First-principles data

Crystal & Space group & System & Method & Result \\
\hline
Ag$_2$Br$_3$Li & No. 65 & (1 0 0)-oriented surface, t$_{film}$ = 8.4 Å & WC & ionization potential (IP) 5.11 eV \\
Al$_9$Nb$_3$Ti$_4$ & No. 123 & point defect Hf$_{\mathrm{Ti}}$ (site 2 of 3), substituted fraction x = 1/8 & WC & DOS within ~0.4 eV of E$_F$ 0.628 states/eV per atom \\
BrKO$_4$ & No. 88 & (0 0 1)-oriented surface, t$_{film}$ = 9.8 Å & PBEsol & E$_{vac}$ − E$_{CBM}$ 4.42 eV \\
O$_8$Ti$_3$V & No. 12 & - & HSEsol & max. atomic spin moment m$_s$ 0.787 Bohr magnetons \\